Computed values

According to DFT-PBEsol, Nb substituting for Co in Co3Si in P63/mmc (1 in 18) has a substitution energy E$_{sub}$ of 0.19 eV.

At the PET-OMat-S (machine-learned potential) level, a neutral Mo-on-W antisite (next to 3 As and 4 P) in W2Mo2P5As3 in Cm (36-atom cell, from the pure elements) shows an energy of formation of -0.53 eV.